When the reaction Hf(MeCp)2Me(OMe) → Hf(MeCp)2(OMe)* + Me* (Hf(MeCp)2Me(OMe) = methoxo(methyl)bis(methylcyclopentadienyl)hafnium) at a full inhibitor layer of butanethiol (bound by BuSH → C4H9S* + ½ H2; 6.1 per nm²) on clean W(110) (1.48 nm² cell) is calculated with r2SCAN+rVV10 (remark: not checked against measurements; from a constrained structure, not a true saddle), the transition-state energy relative to the separated reactants is 7.18 eV, the surface reaction barrier starting from the adsorbed state is 7.75 eV and the transition-state energy difference between the inhibited and uninhibited surfaces (inhibited − uninhibited, each at its best site) is 10.26 eV. We ran transition-state theory on optB88-vdW//r2SCAN+rVV10 on the reaction [C2H3O2]* + HfI4 → I* + [C2H3O2]HfI3* at a full inhibitor layer of acetic acid (bound by AcOH → C2H3O2* + ½ H2; 6.7 per nm²), less one molecule per cell, on clean Cu(111) (1.48 nm² cell, gas at 10 Pa) (remark: not checked against measurements; from a constrained structure, not a true saddle; the top may be a constrained point on the way into the layer; with estimated vibrations) and found that its log10 k_fwd (k_fwd in s⁻¹, adsorbed reactant) at 250 °C is 4.8. We ran transition-state theory on optB88-vdW//r2SCAN+rVV10 on MoO2Cl2 adsorbed on a full inhibitor layer of aniline (bound by aniline → C6H6N* + ½ H2; 3.3 per nm²) on clean Ru(10-10) (0.92 nm² cell, gas at 10 Pa) (remark: not checked against measurements; its electronic state is in doubt; r2SCAN+rVV10's magnetism here may be an artefact; the inhibitors move aside, over an unknown barrier; with estimated vibrations) and found that its log10 θeq of the intact molecule at 400 °C, neglecting reactions is -3.8. When (cyclopentadienyl)tris(dimethylamido)hafnium adsorbed on a full inhibitor layer of octylphosphonic acid (bound by OctPO3H2 + OH* → PC8H18O3* + H2O; 4.1 per nm²) on amorphous SiO2 with 4.1 OH per nm² (1.45 nm² cell) is calculated with transition-state theory on optB88-vdW//r2SCAN+rVV10 (remark: not checked against measurements; one patch of a glass that a learned potential made; the slab has a lower form; with estimated vibrations), the common logarithm of k_des in s⁻¹ for the molecularly adsorbed species leaving intact at 150 °C is 8.9, the common logarithm of k_des in s⁻¹ for the molecularly adsorbed species leaving intact at 250 °C is 10.9 and the common logarithm of k_des in s⁻¹ for the molecularly adsorbed species leaving intact at 350 °C is 12.2. When the reaction Ru(EtCp)2 → C14H17Ru* + H* (by C-H scission, on the surface's metal atoms; Ru(EtCp)2 = bis(ethylcyclopentadienyl)ruthenium) at a full inhibitor layer of phenylphosphonic acid (bound by PhPO3H2 → PC6H6O3* + ½ H2; 4.5 per nm²) on bare TiN(100) surface (1.78 nm² cell, gas at 10 Pa) is calculated with transition-state theory on r2SCAN+rVV10 (remark: not checked against measurements; from a constrained structure, not a true saddle; its electronic state is in doubt; with estimated vibrations), the Arrhenius parameter Ea for the rate constant from the adsorbed state at 250 °C is 3.48 eV, the log₁₀ of the Arrhenius prefactor for the surface reaction starting from the adsorbed state, in s⁻¹, at 250 °C is 13.5 and the log10 k_fwd (k_fwd in s⁻¹, adsorbed reactant) at 250 °C is -20.1. We ran HSE06-D3(BJ)//r2SCAN+rVV10 on the reaction O-H* + Hf(MeCp)2Me(OMe) → O-Hf(MeCp)2Me* + MeOH (Hf(MeCp)2Me(OMe) = methoxo(methyl)bis(methylcyclopentadienyl)hafnium) at a full inhibitor layer of ethanol (bound by EtOH + OH* → C2H5O* + H2O; 5.9 per nm²) on amorphous HfO2 with 6.7 OH per nm² (1.19 nm² cell) (remark: not checked against measurements; a surface atom is drawn up, over an unknown barrier; an unconfirmed saddle; one patch of a glass that a learned potential made) and found that its transition-state energy relative to the separated reactants is 2.07 eV, its surface reaction barrier starting from the adsorbed state is 2.98 eV and its transition-state energy difference between the inhibited and uninhibited surfaces (inhibited − uninhibited, each at its best site) is 2.92 eV.